Calculated properties

monoclinic zirconium oxide (space group P2_1/c), La-Nb pair (La_{Zr}–Nb_{Zr}), global-minimum configuration found for each charge state | HSE06 (remark: the pair may not be bound; not checked against measurements) | (2−/−) charge transition level above the VBM 4.67 eV | linear pressure coefficient of ε(-1/-2) − E_VBM 23 meV/GPa | pressure coefficient of the (-1/-2) transition level relative to the conduction band, as depth below the CBM -27 meV/GPa
cubic aluminium antimonide (space group F-43m), Pd dopant on an Al site (Pd_{Al}) | G0W0 from r2SCAN + r2SCAN+rVV10 relaxation energies (remark: spin-orbit coupling matters here, and is left out; less sure for a partly filled d or f shell; not converged with the cell's size; not checked against measurements) | (2−/−) charge transition level above the VBM 1.27 eV
cubic ordered Mg0.25Zn0.75Se (space group P-43m), P dopant on a Zn site (P_{Zn}), ordered phase of the alloy | G0W0 from r2SCAN + r2SCAN relaxation energies (remark: the host's gap may be too narrow; not converged with the cell's size; not checked against measurements) | (0/+) charge transition level above the VBM 1.94 eV | acceptor ionization energy (−/0) 2.33 eV
zinc-blende gallium monophosphide (space group F-43m), Ga vacancy defect (Vac_{Ga}), N↑ − N↓ equivalent to 3 μB at q = 0 and 2 μB at q = -1 | r2SCAN (remark: the spin is unsure; this method missed its lab check) | acceptor ionization energy (−/0) 0.30 eV | (−/0) charge transition level below the CBM 1.55 eV
cubic ordered Ga0.25Al0.75P (space group P-43m), Cl in an interstitial position (Cl_{i}), ordered phase of the alloy | HSE06 (remark: a lower state may be missing; this method missed its lab check) | (−/+) charge transition level above the VBM 1.37 eV | (−/+) charge transition level below the CBM 0.94 eV
diamond (carbon), N-vacancy pair (N_{C}–Vac_{C}), N↑ − N↓ equivalent to 1 μB at q = 0 and 2 μB at q = -1 | HISS (remark: may be a broken-symmetry spin state; this method missed its lab check) | acceptor ionization energy (−/0) 3.10 eV | (−/0) charge transition level below the CBM 2.92 eV
monoclinic hafnium dioxide, B in an interstitial position (B_{i}) | r2SCAN with HSE06 band edges (remark: a lower state may be missing; the host's gap may be too narrow) | (3−/−) charge transition level above the VBM 4.82 eV | (3−/−) charge transition level below the CBM 0.86 eV
orthorhombic ordered Mg0.5Zn0.5O (space group Pmc2_1), H in an interstitial position (H_{i}), ordered phase of the alloy | HSE06 + a hydrogenic model with r2SCAN's band mass (remark: a lower state may be missing; the host's gap may be too narrow) | (0/+) charge transition level above the VBM 3.78 eV | donor ionization energy (0/+) 0.08 eV